clean bixbyite In2O3(111), reaction InCl3(PEt3)* + 3 H* (on O) → In vacancy holding 3 H + InCl3(PEt3)(g) at a top In atom (originally bonded to 5 O), A = 1.78 nm² per surface cell | ωB97M-V//r2SCAN+rVV10 (remark: not checked against measurements; a state may be metastable; the last uptake includes an O atom's return to its site) | desorption energy of the volatile etch product: 2.98 eV
five-coordinate site of α-AlF3(01-12), reaction Al(C2H5)3* → Al vacancy + Al(C2H5)3(g) at a top Al atom (originally bonded to 5 F), A = 1.92 nm² per surface cell | HSE06-D3(BJ)//r2SCAN+rVV10 (remark: not checked against measurements; a state may be metastable) | desorption energy of the volatile etch product: 2.45 eV
LaF3(0001) slab, reaction La(CH3)* + 2 F* → La vacancy + LaF2(CH3)(g) at a top La atom (originally bonded to 9 F), A = 1.33 nm² per surface cell | rev-vdW-DF2//r2SCAN+rVV10 (remark: not checked against measurements) | desorption energy of the volatile etch product: 5.18 eV
clean (-111) facet of m-HfO2, reaction Hf(OiPr)4* + 4 H* (on O) → Hf vacancy holding 4 H + Hf(OiPr)4(g) at a top Hf atom (originally bonded to 6 O), A = 1.31 nm² per surface cell | rev-vdW-DF2//r2SCAN+rVV10 (remark: not checked against measurements; crowded by its periodic images; the last uptake includes an O atom's return to its site) | desorption energy of the volatile etch product: 3.87 eV
α-Al2O3(0001) slab with a fluorinated surface holding 10.2 F per nm², reaction Al(OCH3)2* + F* → Al vacancy + AlF(OCH3)2(g) at a top Al atom (originally bonded to 3 F and 3 O), rebuilt surface, 1.37 nm² simulation cell | ωB97M-V//r2SCAN+rVV10 (remark: not checked against measurements; the starting site has a lower form; the surface has many rebuilt forms, and lower ones may exist) | desorption energy of the volatile etch product: 6.39 eV
HfF4(100) surface with one added formula unit of HfF4, reaction Hf(TMEDA)* + 4 F* → HfF4(TMEDA)(g) (TMEDA = tetramethylethylenediamine) at the added Hf atom (originally bonded to 6 F), A = 1.52 nm² per surface cell | RPBE//r2SCAN+rVV10 (remark: not checked against measurements) | desorption energy of the volatile etch product: -0.60 eV
fluorinated (010)-oriented beta-phase Ga2O3, fluorine areal density 11.6×10¹⁴ cm⁻², reaction Ga(OiPr)* + 2 F* → Ga vacancy + GaF2(OiPr)(g) at a top Ga atom (originally bonded to 3 F and 2 O), A = 1.37 nm² per surface cell | RPBE//r2SCAN+rVV10 (remark: not checked against measurements; the surface is metastable, as it has a lower form) | desorption energy of the volatile etch product: 2.36 eV
HfF4(100) surface with one added formula unit of HfF4, reaction Hf(py)2* + 4 F* → HfF4(py)2(g) (py = pyridine) at the added Hf atom (originally bonded to 6 F), A = 1.52 nm² per surface cell | rev-vdW-DF2//r2SCAN+rVV10 (remark: not checked against measurements) | desorption energy of the volatile etch product: 2.35 eV
clean (10-10)-oriented slab of wurtzite ZnO, reaction ZnCl2(PMe3)2* + 2 H* (on O) → Zn vacancy holding 2 H + ZnCl2(PMe3)2(g) at a top Zn atom (originally bonded to 3 O), A = 1.34 nm² per surface cell | r2SCAN+rVV10 (remark: not checked against measurements; a state may be metastable) | desorption energy of the volatile etch product: 3.59 eV
(100) surface of β-ZrF4, reaction Zr(THF)* + 4 F* → Zr vacancy + ZrF4(THF)(g) at a top Zr atom (originally bonded to 6 F), A = 1.54 nm² per surface cell | RPBE//r2SCAN+rVV10 (remark: not checked against measurements) | desorption energy of the volatile etch product: 0.43 eV
fluorinated monoclinic ZrO2(-111), with 18.0 F per nm², reaction Zr(OCH3)4* → Zr vacancy + Zr(OCH3)4(g) at a top Zr atom (originally bonded to already come out onto the surface, 6.4 Å from its site, and has 6 F), in a rebuilt form of the surface, 1.33 nm² cell | ωB97M-V//r2SCAN+rVV10 (remark: not checked against measurements; includes a rearrangement of the surface; the surface has many rebuilt forms, and lower ones may exist; the surface is metastable, as it has a lower form) | desorption energy of the volatile etch product: 3.99 eV